PBEsol on HSE06 geometries predicts that the Nb–Sc complex (Nb(Hf)–Sc(Hf)) in monoclinic HfO2 in P21/c (charge -1, spin 1/2, about C1 symmetry, nucleus: Hf with 7 O at 2.02 to 2.26 Å, 3.39 Å from the atom with the most spin) (remark: hardly checked against measurements for such a metal; the isotropic part lacks core polarization) has a ¹⁷⁷Hf Fermi contact hyperfine interaction of 29.5 MHz and a ¹⁷⁷Hf anisotropic hyperfine parameter b (A∥ = a + 2b) of 0.57 MHz.